DFT results

optB86b-vdW on r2SCAN geometries run on tungsten mononitride in Pm3̄m, cubic, osmium interstitial migration (remark: not checked against measurements; a lower, disordered structure isn't counted) finished: relative energy of the true interstitial configuration, referenced to the most stable configuration with the atom on a host site = 0.43 eV